First-principles data

ordered Mg<sub>0.5</sub>Zn<sub>0.5</sub>S<sub>0.5</sub>Se<sub>0.5</sub> in Pmm2, Cu<sub>Zn</sub> defect, substitution level 1/8 by DFT (PBE) => lattice parameter a 4.030 angstrom, unit-cell parameter b 4.055 angstrom, length of lattice vector c 5.692 angstrom, ⟨d⟩ from the doped site to its 4 NNs 2.400 angstrom, relative change in volume per atom -0.503 %
Li<sub>4</sub>Mg in C2/m by DFT (PBEsol) => lattice parameter a 13.99 angstrom, unit-cell parameter b 4.939 angstrom, length of lattice vector c 2.982 angstrom, crystal density 0.856 g/cm3, average nearest-neighbor distance ⟨d<sub>NN</sub>⟩ 2.872 angstrom, β angle of the conventional unit cell 101.2 °
Si3C2Ge in I-4m2, As substituting for Ge, 1 in 5 by DFT (r2SCAN) => lattice parameter a 3.315 angstrom, ⟨d⟩ from the doped site to its 4 NNs 2.305 angstrom, relative change in volume per atom 0.116 %
Ti2HfCN2 in P-3m1 by DFT (LDA) => lattice parameter a 3.068 angstrom, length of lattice vector c 7.409 angstrom